First-principles data

According to HSE, CrMnO2F2 in Cmmm, #65 has a largest local spin magnetic moment μ_spin of 3.496 μ_B.